DFT results

Calculations on V3Co3B (space group Fd-3m) with DFT (PBE) yield a highest spin magnetic moment among all atomic sites of 0.000 μ_B.